Computed values

According to HSE06-D3(BJ)//r2SCAN+rVV10, the reaction O-H* + Ge(OMe)4 → O-Ge(OMe)3* + MeOH (first ligand exchange) on low-cristobalite SiO2(101) carrying 4.9 single (Q³) SiOH groups per 100 Å² (computational cell spanning 1.63 nm^2) (remark: r2SCAN+rVV10 missed its lab check on barriers) has an activation energy from the adsorbed state of 0.93 eV, a transition-state energy relative to the separated reactants of -0.27 eV and an Ea,rev (from adsorbed products) of 1.14 eV.